threefold-coordinated oxygen vacancy in a 6 nm HfO2 film on 3 nm of SiO2 | r²SCAN (Freysoldt) | E_B 0.000 eV | program/erase window 4.50 V | log₁₀(retention time/s) 6.22 | log₁₀ of the erasing time in s -0.453